First-principles data

Crystal; Symmetry; System; Method; Remark; Core-level Al 2p binding-energy shift (relative to the perfect crystal) [eV]; Initial-state part of the Al 2p shift (relative to the perfect crystal) [eV]; Final-state (screening) part of the Al 2p shift (relative to the perfect crystal) [eV]
alpha-Al2O3; R-3c; C_O center, charge -2, atom: Al with 3 O at 1.79 to 1.85 Å and 1 C at 1.98 Å, part of the defect; r²SCAN ΔSCF; such values missed their lab check, which had only other elements; -1.54; -1.29; -0.25